PET-OMAD-S (machine-learned potential) run on In5GaBAlP8 (space group Pm) finished: atomic volume = 22.1 Å³/atom
r2SCAN meta-GGA run on Pd5CdAs (space group P4/mmm), neutral missing Pd atom (12-fold site), 28-atom supercell, elemental reference states finished: E_f = 1.28 eV
HSE06 hybrid DFT run on WMo3S8 (space group Pmm2) finished: computed widest DOS gap near the Fermi level EF = 1.350 eV, computed energy separation between the highest filled and lowest empty states = 1.350 eV
DFT (PBEsol) run on FeCo3PtNi3 (space group P-4m2), Cu substituting for Co (next to 4 Co, 4 Ni and 4 Pt), 1 in 12 finished: N(E) within ~0.4 eV of EF = 1.095 states/eV per atom, spin polarization ratio near the Fermi energy = -54.34 %, net spin magnetisation per cell = 38.19 μ_B, maximum local spin moment = 2.671 μ_B